Computed values

- Ru (0001), bare, tetrakis(dimethylamido)hafnium adsorbed on a full inhibitor layer of thiophene (bound by thiophene → C4H4S*; 2.5 per nm²), less one molecule per cell,, 1.57 nm² supercell, gas pressure 10 Pa: transition-state theory on r²SCAN+rVV10 (remark: not checked against measurements; with estimated vibrations) log10 of the equilibrium fractional coverage by the intact molecule at 250 °C, ignoring reactions -2.6
- gaseous Hf(NEtMe)4, name: tetrakis(ethylmethylamido)hafnium (TEMAH): ωB97M-V//ωB97X-D3(BJ) E(cation//cation) − E(cation//neutral) -0.60 eV
- the gas-phase dissociative ionization e⁻ + MoO2(acac)2 → MoO2(acac)⁺ + acac + 2 e⁻, acac: acetylacetonato: B2GP-PLYP-D3(BJ)//ωB97X-D3(BJ) (remark: not checked against measurements) thermochemical reaction threshold ΔE(0 K) 10.46 eV
- ferroelectric orthorhombic HfO2, O vacancy defect next to an O vacancy defect (VO–VO), charge +1, spin 1/2, on the O site with 3 Hf at a mean 2.10 Å and the O site with 4 Hf at a mean 2.18 Å, about C1 symmetry, nucleus: Hf with 6 O at 2.03 to 2.20 Å, 5.12 Å from the atom with the most spin: PBEsol on HSE06 geometries (remark: the electron may be partly the host's own) spin density integrated over the atom's Voronoi cell 0.025 electrons
- reaction Si3H8* + I* → SiH3SiH2SiH2* + HI* on Sc/Si-terminated ScSi(010) (axes c < a < b): harmonic transition-state theory on rev-vdW-DF2 (remark: this method missed its lab check on barriers; the program warned about an electronic state; only an estimate, as no saddle converged) log10 k_fwd (s⁻¹ per site, unit coverages) at 200 °C -13.4, log10 k_fwd (s⁻¹ per site, unit coverages) at 300 °C -8.6, log10 k_fwd (s⁻¹ per site, unit coverages) at 400 °C -5.3, log10 of the site-normalized backward rate constant in s⁻¹ at unit coverages, 300 °C 8.9
- low-density a-InGaZnO4 (ρ = 5.24 g/cm³), O atom (bonded to 1 In, 1 Ga and 1 Zn; 2.79 Å from the defect) at interstitial H (charge -1; as H on metal; nearest metals In at 1.8 Å, In at 2.9 Å, Zn at 3.3 Å, In at 3.4 Å and Zn at 3.5 Å): LAK on r²SCAN geometries (remark: such values missed their lab check; a learned potential made the glass; usually not the lowest form at this charge) ¹⁷O quadrupole coupling C_Q (eQV_zz/h) 5.79 MHz
- zinc blende GaN with Li on 2.08% of the cation sites and Zr on 4.17% of the cation sites, stress-free, one quasi-random Ga45Zr2LiN48 cell: HSE06 on r²SCAN+rVV10 geometries (remark: this method missed its lab check) theoretical VBM–CBM gap (counting any defect levels) 2.65 eV
- gaseous Rh(PF3)4, name: tetrakis(trifluorophosphine)rhodium: ωB97X-D3(BJ) zero-point energy 1.156 eV